DFT results

Task: estimate the HSE06 hybrid DFT result for orthorhombic AgNiY [No. 63].
Answer: average DOS within approximately ±0.2 eV of the Fermi level 0.460 states/eV per atom

Q: What does r2SCAN+SOC give for orthorhombic Ga2Ir [No. 71]?
A: The average DOS within approximately ±0.2 eV of the Fermi level is 0.204 states/eV per atom and the average Fermi velocity is 7.518 10⁵ m/s.